{"compound": "Na2InPaTe4", "space_group": "P2/m", "method": "r²SCAN+rVV10", "total DOS at the Fermi energy calculated with SOC [per eV per atom]": 0.43}
{"compound": "FeIrZn", "space_group": "Imm2", "method": "r2SCAN", "total DOS at the Fermi energy calculated with SOC [per eV per atom]": 0.61, "cohesive energy including spin-orbit coupling [eV atom⁻¹]": 4.29}
{"compound": "Ca4AuSnN2", "space_group": "Amm2", "method": "r2SCAN", "total DOS at the Fermi energy calculated with SOC [per eV per atom]": 0.21}
{"compound": "tetragonal YZr₄Ir₅", "space_group": "P4/mmm", "method": "r2SCAN", "total DOS at the Fermi energy calculated with SOC [per eV per atom]": 0.71, "cohesive energy including spin-orbit coupling [eV atom⁻¹]": 6.70}
{"compound": "orthorhombic Ba₂Au₃Al₅", "space_group": "Ibam", "method": "r2SCAN", "total DOS at the Fermi energy calculated with SOC [per eV per atom]": 0.49}
{"compound": "orthorhombic Ni₂IrSe₄", "space_group": "Imma", "method": "r2SCAN", "total DOS at the Fermi energy calculated with SOC [per eV per atom]": 0.55}
{"compound": "tetragonal Hf₂SiAsTe₂", "space_group": "P4̄m2", "method": "r²SCAN+rVV10", "total DOS at the Fermi energy calculated with SOC [per eV per atom]": 0.21}
{"compound": "Nb6RhPt", "space_group": "Pm-3", "method": "r2SCAN", "total DOS at the Fermi energy calculated with SOC [per eV per atom]": 0.85, "cohesive energy including spin-orbit coupling [eV atom⁻¹]": 6.46}
{"compound": "triclinic TaV₃Mo₆", "space_group": "P1̄", "method": "r2SCAN", "total DOS at the Fermi energy calculated with SOC [per eV per atom]": 0.60}
{"compound": "orthorhombic Mg₅Pt₆Zn", "space_group": "Immm", "method": "r2SCAN", "total DOS at the Fermi energy calculated with SOC [per eV per atom]": 0.29, "cohesive energy including spin-orbit coupling [eV atom⁻¹]": 4.21}
{"compound": "tetragonal Sc₂HfAuN", "space_group": "P4/mmm", "method": "r2SCAN", "total DOS at the Fermi energy calculated with SOC [per eV per atom]": 0.35}
{"compound": "Ba2NiPt3Sn4", "space_group": "P-4m2", "method": "r2SCAN", "total DOS at the Fermi energy calculated with SOC [per eV per atom]": 0.53}
{"compound": "hexagonal HfNiC", "space_group": "P6̄2m", "method": "r2SCAN", "total DOS at the Fermi energy calculated with SOC [per eV per atom]": 0.13, "cohesive energy including spin-orbit coupling [eV atom⁻¹]": 6.43}
{"compound": "tetragonal ZrRh₄Sn₆", "space_group": "I4̄2m", "method": "r2SCAN", "total DOS at the Fermi energy calculated with SOC [per eV per atom]": 0.40}
{"compound": "LaRu2Sn2", "space_group": "I4/mmm", "method": "r2SCAN", "total DOS at the Fermi energy calculated with SOC [per eV per atom]": 0.47}
{"compound": "MgPtZn3", "space_group": "P21/m", "method": "r2SCAN", "total DOS at the Fermi energy calculated with SOC [per eV per atom]": 0.22, "cohesive energy including spin-orbit coupling [eV atom⁻¹]": 2.63}